Computed values

We ran vdW-DF3-opt1 on calcium copper selenide (CaCu2Se2) (P-3m1) and found that its calculated smallest direct gap is 0.564 eV.
In the lab, unstrained MgSiO3 (enstatite, Pbca) shows a band gap of 8.8 eV (300 K, normal-incidence specular reflectance). When akimotoite (MgSiO3) (biaxially strained by +3% in the (11-20) plane, cell otherwise fixed) is calculated with AM05, the calculated smallest direct gap is 5.579 eV.
When Na2LaYTe4 (P2/m) is calculated with HSE06, the calculated smallest direct gap is 1.975 eV.
Experimentally, unstrained PtS (P42/mmc) has an optical gap of 0.8 eV (298 K). When platinum sulfide (PtS) (P4_2/m) (strained +1.5% in shear between [100] and [001]) is calculated with BLYP, the calculated smallest direct gap is 0.257 eV.
We ran r²SCAN on zinc mercury selenide (Zn2HgSe3) (P1) and found that its calculated smallest direct gap is 0.899 eV.
Experimentally, Cu2CdGeSe4 (α, stannite type, I-42m) has a band gap of 1.29 eV. We ran HSE06 on kesterite Cu2CdGeSe4 (I-4) and found that its calculated smallest direct gap is 1.024 eV.
We ran HSE06+D3(BJ) on C8H6Se2 (P2_1/c) (fixed C8H6S2 cell) and found that its calculated smallest direct gap is 3.203 eV.
We ran HSE06 on ScBiO3 (Cc) (+1.5% uniaxial strain along [001], other dimensions held) and found that its calculated smallest direct gap is 4.025 eV.
We ran SOGGA on Li4SiGeS6 (Cm) (+1.5% (001) biaxial strain) and found that its calculated smallest direct gap is 1.336 eV.
We ran HSE06 on Sr2CaPBi (P4/mmm) and found that its calculated smallest direct gap is 0.296 eV.
We ran HSE12s on Sn3Cl2Br4 (P-3m1) and found that its calculated smallest direct gap is 2.929 eV and its 50th-percentile optical transition energy is 5.988 eV.
When magnesium mercury zinc sulfide (Mg2HgZnS4) (P3m1) is calculated with DD-r2SCANH, the calculated smallest direct gap is 2.605 eV.
We ran r²SCAN on potassium calcium tin oxide (K2CaSnO4) (P2/m) and found that its calculated smallest direct gap is 2.646 eV.
We ran GW (G₀W₀@r2SCAN) on Cs3SF (Pm-3m) and found that its calculated smallest direct gap is 3.799 eV.
We ran HSE06+D3 on CO2 (P4_2/mnm) (under 4 GPa) (remark: doubtful: two programs disagree under rVV10) and found that its calculated smallest direct gap is 9.255 eV.
When ZnIn2GeO6 (R3) (-0.8% [0001] uniaxial strain) is calculated with GW (G₀W₀@r2SCAN), the calculated smallest direct gap is 3.517 eV.
When CF4 (C2/c) is calculated with HSE06+D3(BJ), the calculated smallest direct gap is 11.65 eV.
We ran LDA on BaMg2Si2O7 (C2/c) (+4.5% biaxial strain in the (001) plane, other dimensions held) and found that its calculated smallest direct gap is 4.119 eV.
When BaP2O4H4 (Ccce) is calculated with rev-vdW-DF2, the calculated smallest direct gap is 5.157 eV.
When Cd2Al2S2Se3 (P-3m1) (fixed Mg2Al2S2Se3 cell) is calculated with AK13, the calculated smallest direct gap is 2.011 eV.
We ran evGW0@r2SCAN on B4P3As (P3m1) and found that its calculated smallest direct gap is 3.530 eV.
We ran HSE06+D3(BJ) on C4H8N10O8 (P-1) and found that its calculated smallest direct gap is 3.789 eV.
We ran rVV10 on C10F8 (P2_1/c) (under 1 GPa) and found that its calculated smallest direct gap is 2.881 eV.
We ran CAM-B3LYP on KNaSrCaCl6 (R3) and found that its calculated smallest direct gap is 9.577 eV.